We ran TASK on CoYSi2 (Cmcm, #63) (remark: not checked against measurements) and found that its ρ₀λ product along a (constant mean free path approximation) is 11.2 ×10⁻¹⁶ Ω m², its ρλ along the b axis at constant λ is 32.3 ×10⁻¹⁶ Ω m², its resistivity–mean free path product for transport along c, constant-λ approximation is 8.66 ×10⁻¹⁶ Ω m² and its direction-averaged ρ₀λ product (constant mean free path approximation) is 12.7 ×10⁻¹⁶ Ω m².